Calculated properties

PBE gives a (11-20) slab of BaSi2 (barium disilicide) (around 10 Å in thickness) a density of states within about 0.2 eV of the Fermi level of 0.304 states/eV per atom.

optB88-vdW predicts that the (111) surface of Co (cobalt) (space group Fm-3m, cubic) (8.1 Å thick film) has a density of states within about 0.2 eV of the Fermi level of 0.845 states/eV per atom, a spin polarisation near the Fermi level of -64.18 % and a largest spin moment on one atom of 1.693 μB.

vdW-DF-cx predicts that an isolated sheet of ZnGeSb2 (space group P-4m2, tetragonal) (2-layer stack) has a density of states within about 0.2 eV of the Fermi level of 0.355 states/eV per atom.

PBE gives MoPt2 (space group Immm, orthorhombic) a density of states within about 0.2 eV of the Fermi level of 0.606 states/eV per atom and a mean Fermi velocity of 5.371 10⁵ m/s.

PBE+U gives a (100) film of VO2 (about 9 Å thick) a density of states within about 0.2 eV of the Fermi level of 0.244 states/eV per atom, a spin polarisation near the Fermi level of 100 % and a largest spin moment on one atom of 1.452 μB.

PBE predicts that the (001) surface of In (indium) (space group Cmce, orthorhombic) (5.1 Å thick film) (remark: doubtful) has a density of states within about 0.2 eV of the Fermi level of 0.530 states/eV per atom.

PBEsol predicts that Fe3NiB2 (space group Fmm2, orthorhombic) (remark: doubtful) has a density of states within about 0.2 eV of the Fermi level of 0.669 states/eV per atom.

PBE gives the (110) surface of B2 RuTi (space group Pm-3m, cubic) (10.8 Å thick film) a density of states within about 0.2 eV of the Fermi level of 0.667 states/eV per atom.

r²SCAN predicts that the (001) surface of RuAs (ruthenium arsenide) (space group Pnma, orthorhombic) (6.3 Å thick film) has a density of states within about 0.2 eV of the Fermi level of 0.701 states/eV per atom.

PBEsol predicts that the (100) surface of TiTaSi2 (space group Immm, orthorhombic) (3.6 Å thick film) (remark: doubtful) has a density of states within about 0.2 eV of the Fermi level of 0.965 states/eV per atom.

LDA gives the (100) surface of ordered TiSi0.5Ge0.5 (space group C2/m, monoclinic) (8.7 Å thick film) a density of states within about 0.2 eV of the Fermi level of 0.745 states/eV per atom.

r²SCAN gives VRuN (space group I-4m2, tetragonal) a density of states within about 0.2 eV of the Fermi level of 0.796 states/eV per atom.

PBEsol gives MgPb (space group C2/m) a density of states within about 0.2 eV of the Fermi level of 0.429 states/eV per atom and a mean Fermi velocity of 9.337 10⁵ m/s.

revPBE predicts that the (001) surface of C49 titanium disilicide (space group Cmcm, orthorhombic) (5.3 Å thick film) has a density of states within about 0.2 eV of the Fermi level of 0.510 states/eV per atom.

PBEsol predicts that the (001) surface of Ta2NbSi6 (space group C222, orthorhombic) (13.2 Å thick film) has a density of states within about 0.2 eV of the Fermi level of 0.674 states/eV per atom.

PBE gives the (11-20) surface of NiAs-type lanthanum monoiodide (4.0 Å thick film) (remark: doubtful: the cell's symmetry or starting geometry may have kept it from a lower structure) a density of states within about 0.2 eV of the Fermi level of 2.356 states/eV per atom.